Simulation summary

N12 run on Pd3Ti5 (110) (P4/mmm, tetragonal), slab thickness = 10.2 Å (remark: doubtful: it includes the strain energy of another functional's geometry) finished: γ_surf = 2.03 J/m^2
hybrid DFT (HSE06) run on RuV4W (100) (Cmmm, orthorhombic), slab thickness = 8.4 Å (remark: doubtful: it includes the strain energy of another functional's geometry) finished: γ_surf = 3.23 J/m^2
MS-PBEl run on Sc3AsTe3 (P21/m), (010) surface, 7.9 Å film (remark: doubtful: it includes the strain energy of another functional's geometry) finished: γ_surf = 0.62 J/m^2
HISS run on Mg4Sr (110) (I4/m, tetragonal), slab thickness = 10.2 Å (remark: doubtful: it includes the strain energy of another functional's geometry) finished: γ_surf = 0.67 J/m^2
DFT (PBEsol) run on manganese diantimonide (001) (Pa-3, cubic), slab thickness = 6.5 Å finished: γ_surf = 0.34 J/m^2
vdW-DF-cx run on CaPtCuGa2 (I-4m2), (100) surface, 8.2 Å film (remark: doubtful: it includes the strain energy of another functional's geometry) finished: γ_surf = 1.22 J/m^2
DFT (r2SCAN) run on CdZn3Se2Te2 (Cm), (010) surface, 4.2 Å film finished: γ_surf = 0.25 J/m^2
PET-OMat-S (machine-learned potential) run on NbW3Mo2 (Imma), (010) surface, 9.5 Å film finished: γ_surf = 3.61 J/m^2
PET-OMat-S (machine-learned potential) run on Ge4Ni3 (001) (C2/m, monoclinic), slab thickness = 4.7 Å finished: γ_surf = 1.02 J/m^2
PET-OMat-S (machine-learned potential) run on Ag3Zn3Al (P63/m), (0001) surface, 4.4 Å film finished: γ_surf = 0.63 J/m^2
DFT (PBEsol) run on Mg2Pd2Ga3 (C2/m), (001) surface, 6.2 Å film finished: γ_surf = 1.44 J/m^2
PET-OMAD-S (machine-learned potential) run on Ag5Pd4 (001) (I4/mmm, tetragonal), slab thickness = 4.0 Å finished: γ_surf = 1.41 J/m^2
PET-MAD-S 1.6 (machine-learned potential) run on rutile MoO2 (P42/mnm), (110) surface, 13.9 Å film finished: γ_surf = 1.41 J/m^2
rigid-ion Morse (force field) run on strontium zinc oxide (11-20) (R-3m, rhombohedral), slab thickness = 5.7 Å finished: γ_surf = 0.39 J/m^2
hybrid DFT (HSE06) run on SSb2Y3 (10-10) (P-3m1, trigonal), slab thickness = 10.8 Å (remark: doubtful: it includes the strain energy of another functional's geometry) finished: γ_surf = 1.41 J/m^2
HISS run on HgSe2Te3Zn4 (11-20) (R3m, rhombohedral), slab thickness = 4.2 Å (remark: doubtful: it includes the strain energy of another functional's geometry) finished: γ_surf = 0.19 J/m^2
DFT (LDA) run on BiNa2Rb (110) (Fm-3m, cubic), slab thickness = 16.9 Å (remark: doubtful: it includes the strain energy of another functional's geometry) finished: γ_surf = 0.40 J/m^2
DFT (PBEsol) run on In2Ir2La (100) (I4/mmm, tetragonal), slab thickness = 6.4 Å finished: γ_surf = 1.23 J/m^2
DFT (r2SCAN) run on Mo3Ru4W (11-20) (P-6m2, hexagonal), slab thickness = 6.9 Å finished: γ_surf = 2.85 J/m^2
PET-OMAD-S (machine-learned potential) run on GeIrSe (100) (P21, monoclinic), slab thickness = 11.2 Å finished: γ_surf = 0.89 J/m^2
DFT (r2SCAN) run on SrScHfPt2 (I-4m2), (100) surface, 9.1 Å film finished: γ_surf = 1.37 J/m^2
AM05 run on Co2CuPt3 (101) (P4/mmm, tetragonal), slab thickness = 10.4 Å (remark: doubtful: it includes the strain energy of another functional's geometry) finished: γ_surf = 2.45 J/m^2
r2SCAN+rVV10 run on CaCoSi (100) (P4/nmm, tetragonal), slab thickness = 13.5 Å finished: γ_surf = 1.56 J/m^2
DFT (PBEsol) run on BaPb3 (0001) (R-3m, rhombohedral), slab thickness = 5.7 Å finished: γ_surf = 0.39 J/m^2
hybrid DFT (HSE06) run on CSi5Sn2 (010) (Cm, monoclinic), slab thickness = 9.6 Å (remark: doubtful: it includes the strain energy of another functional's geometry) finished: γ_surf = 1.23 J/m^2
r2SCAN+SOC run on AuBaPd2 (11-20) (R-3m, rhombohedral), slab thickness = 4.6 Å finished: γ_surf = 1.01 J/m^2
PBEsol+SOC run on AuNi (001) (P4/nmm, tetragonal), slab thickness = 6.9 Å finished: γ_surf = 1.18 J/m^2
rMS-RPBEl run on Mg13Mn (C2/m), (110) surface, 14.2 Å film (remark: not the ground state; doubtful: it includes the strain energy of another functional's geometry) finished: γ_surf = 0.66 J/m^2
BEEF-vdW run on La2Pt6Zn (P-3m1), (0001) surface, 6.1 Å film (remark: doubtful: it includes the strain energy of another functional's geometry) finished: γ_surf = 0.78 J/m^2
DFT (PBEsol) run on BaGa2InZn (010) (Imm2, orthorhombic), slab thickness = 11.3 Å finished: γ_surf = 0.79 J/m^2
DFT (LDA) run on AuAl (P4/nmm), (001) surface, 5.3 Å film (remark: doubtful: it includes the strain energy of another functional's geometry) finished: γ_surf = 1.01 J/m^2
DFT (r2SCAN) run on FrNa2S4Sb (100) (I-42m, tetragonal), slab thickness = 7.3 Å finished: γ_surf = 0.24 J/m^2